When interstitial Y in RbYS2 (space group R-3m) is calculated with r2SCAN+rVV10 with HSE06 band edges (remark: further charges may be stable), the emission bandwidth at 300 K for hole capture by a center of charge +2 is 0.32 eV.
When zinc on the lithium site (Zn_Li) in Li2W2O7 (lithium ditungstate) (space group P-1, #2) (2i site at (0.14, 0.5, 0.77)) is calculated with r2SCAN with HSE06 band edges (remark: further charges may be stable), the emission bandwidth at 300 K for hole capture by a center of charge 0 is 0.70 eV.
When an oxygen vacancy defect (v_O) in barium tetragermanate-type BaO9Si4 (space group P321, #150) (6g site at (0.11, 0.79, 0.33)) is calculated with r2SCAN with HSE06 band edges, the emission bandwidth at 300 K for hole capture by a center of charge -1 is 0.83 eV.
We ran HSE on tantalum on the hafnium site (Ta_Hf) in 1T-hafnium disulphide (space group P-3m1, #164) and found that its emission bandwidth at 300 K for hole capture by a center of charge 0 is 0.32 eV.
We ran r2SCAN+rVV10 with HSE06 band edges on a titanium vacancy defect (v_Ti) in O8Pb2Ti3 (space group C2/m, #12) (Wyckoff position 4h (0, 0.26, 0.5)) (remark: further charges may be stable) and found that its luminescence band width at 300 K for capture of an electron by the defect with charge -2 is 0.65 eV.
We ran r2SCAN with HSE06 band edges on magnesium on the gallium site (Mg_Ga) in GaInO6Zn3 (space group R3m, #160) (remark: further charges may be stable) and found that its luminescence band width at 300 K for capture of an electron by the defect with charge 0 is 0.60 eV.
When Ge on Mg's site in post-perovskite MgGeO3 (space group Cmcm) is calculated with r2SCAN with HSE06 band edges (remark: further charges may be stable), the emission bandwidth at 300 K for hole capture by a center of charge 0 is 0.70 eV.
We ran r2SCAN with HSE06 band edges on Zn vacancy in CaZnOS (space group P63mc) and found that its luminescence band width at 300 K for capture of an electron by the defect with charge -1 is 0.47 eV.
We ran r2SCAN with HSE06 band edges on a potassium vacancy defect (v_K) in AlH6K2Li (space group R-3m, #166) (6c (0, 0, 0.29)) (remark: further charges may be stable) and found that its luminescence band width at 300 K for capture of an electron by the defect with charge 0 is 1.06 eV.
When an indium-on-molybdenum antisite (In_Mo) in InLiMo3O8 (space group P3m1, #156) is calculated with r2SCAN with HSE06 band edges (remark: further charges may be stable), the emission bandwidth at 300 K for hole capture by a center of charge -1 is 0.51 eV.
We ran r2SCAN with HSE06 band edges on Si on B's site in Sr7Hf(BO3)6 (space group R-3) and found that its emission bandwidth at 300 K for hole capture by a center of charge -1 is 0.81 eV.
We ran r2SCAN with HSE06 band edges on a hafnium-on-silicon antisite (Hf_Si) in BaHfO9Si3 (space group P-6c2, #188) and found that its luminescence band width at 300 K for capture of an electron by the defect with charge +1 is 0.80 eV.
We ran r2SCAN+rVV10 with HSE06 band edges on a selenium vacancy defect (v_Se) in Ga7Se10 (space group R32, #155) (9d site (0.59, 0, 0)) (remark: further charges may be stable) and found that its emission bandwidth at 300 K for hole capture by a center of charge -1 is 0.30 eV.
We ran r2SCAN with HSE06 band edges on an oxygen vacancy defect (v_O) in trirutile magnesium tantalate (on the 8j site with fractional coordinates 0.3, 0.3, 0.32) (remark: further charges may be stable) and found that its emission bandwidth at 300 K for hole capture by a center of charge +1 is 0.68 eV.
We ran r2SCAN with HSE06 band edges on a tellurium interstitial (Te_i) in O9Ta2Te2 (space group P21/c, #14) (remark: further charges may be stable) and found that its luminescence band width at 300 K for capture of an electron by the defect with charge +3 is 0.58 eV.
We ran r2SCAN with HSE06 band edges on chlorine on the sulfur site (Cl_S) in AuKS5 (space group Ibam, #72) (on the 8j site with fractional coordinates 0.07, 0.16, 0) and found that its emission bandwidth at 300 K for hole capture by a center of charge -1 is 0.41 eV.